DFT results

Compound & Symmetry & System & Theory & Remark & Highest phonon wavenumber at q = 0 (without LO–TO splitting) [cm-1] \\
\hline
Cu4Ag3Sn3 & P3m1 & - & MACE-MPA-0 (machine-learned potential) & without LO-TO splitting & 201 \\
cubic uranium dialuminide & Fd3̄m & - & DFT (LDA) & doubtful; without LO-TO splitting & 466 \\
trigonal Ba₃ScBi₂O₉ & P3̄m1 & - & MACE-MPA-0 (machine-learned potential) & without LO-TO splitting & 662 \\
rock salt lanthanum phosphide & - & - & DFT (r2SCAN) & without LO-TO splitting & 158 \\
Mg2CoAs2O8 & P-1 & - & PET-OMat-S (machine-learned potential) & without LO-TO splitting & 838 \\
C3NH5Br & - & sheet & DFT (r2SCAN) & without LO-TO splitting & 3193 \\
orthorhombic SrLi₂Ni & Cmcm & - & DFT-PBEsol & without LO-TO splitting & 366 \\
rhombohedral HgZn₅S₄Te₂ & R3 & - & Stillinger-Weber (force field) & without LO-TO splitting & 432 \\
trigonal Pd₂ScTe₃ & P3̄m1 & - & DFT-PBEsol & without LO-TO splitting & 207 \\
rhombohedral NbB₃ & R3̄m & - & PET-OMat-S (machine-learned potential) & without LO-TO splitting & 864 \\
Mg2Hg2SSe3 & R3m & - & DFT-PBEsol & without LO-TO splitting & 349 \\
trigonal SrCaAu₂Sn₂ & P3̄m1 & - & PET-OMat-S (machine-learned potential) & without LO-TO splitting & 193 \\
Rh5GaP & P4/mmm & - & hybrid DFT (HSE06) & without LO-TO splitting & 356 \\
rhombohedral HgCdSTe & R3m & - & SevenNet-0 (machine-learned potential) & without LO-TO splitting & 232 \\
triclinic Cu₂Mo₂O₇ & P1̄ & - & SevenNet-0 (machine-learned potential) & without LO-TO splitting & 869 \\
triclinic C₂₂H₁₅Br₂O₆P & P1 & - & rVV10 & without LO-TO splitting & 3168 \\
trigonal Sn₂WMoS₈ & P3m1 & - & MACE-MPA-0+D3(BJ) (machine-learned potential) & without LO-TO splitting & 427 \\
TiMo6 & Fmmm & - & DFT-PBEsol & without LO-TO splitting & 262 \\
triclinic C₃S₈ & P1̄ & - & rVV10 & without LO-TO splitting & 1392 \\
TaCo4 & I4/m & - & MACE-MPA-0 (machine-learned potential) & doubtful: it relaxed to a cell whose proportions differ from the given one's by over 8%; without LO-TO splitting & 225 \\
tetragonal TiCo₂Sn & P4/mmm & -1% biaxial strain in the (001) plane & DFT (r2SCAN) & without LO-TO splitting & 310 \\
monoclinic PtPd₂Ni₆ & C2/m & - & EAM (force field) & without LO-TO splitting & 262 \\
tetragonal carbon diselenide & P4₂/mnm & at 2 GPa & rVV10 & without LO-TO splitting & 1230 \\
Hf2Ti2Hg2AlGa & Pmm2 & - & SevenNet-0 (machine-learned potential) & without LO-TO splitting & 294 \\